Crystal & Symmetry & Theory & Lowest q = 0 optical phonon frequency ν$_{opt}$ (minus sign if imaginary) [cm-1] & Average high-frequency dielectric constant & Polarization-averaged long-wavelength refractive index & Birefringence Δn (n$_{e}$ − n$_{o}$) \\
\hline
Hf$_{3}$SnO$_{8}$ & I$\bar{4}$2m & DFT-PBEsol & 52.06 & 5.097 & 2.258 & -0.097 \\